ωB97M-V//r2SCAN+rVV10 gives gaseous GaF(CH3)2 (remark: only r2SCAN+rVV10 has a lab check's verdict) an association energy of two monomers per dimer, negative if bound of -1.71 eV. RPBE//r2SCAN+rVV10 predicts that gaseous AlBr3 (remark: only r2SCAN+rVV10 has a lab check's verdict) has an association energy of two monomers per dimer, negative if bound of -0.78 eV. RPBE//r2SCAN+rVV10 predicts that gaseous InFCl2 (remark: only r2SCAN+rVV10 has a lab check's verdict) has an association energy of two monomers per dimer, negative if bound of -1.38 eV.